| Crystal | Symmetry | System | Method | Bader charge on Li [e] | Magnetic moment on the Li atom [Bohr magnetons] | Defect relaxation volume [Å^3] | Nearest Li–C separation [Å] | Nearest Li–Ti separation [Å] |
|---|---|---|---|---|---|---|---|---|
| TiC (titanium monocarbide) | Fm-3m | Liᵢ center | DFT-r2SCAN | 0.76 | 0 | 8.4 | 1.89 | 2.06 |